DFT results

Q: What does mBEEF give for W$_{3}$PN$_{2}$ (P-62c) (remark: doubtful: the cell and its end members may not have kept one structure)?
A: The ΔE$_{mix}$ vs. P-6m2 WN and P-6m2 WP is 266.4 meV per atom.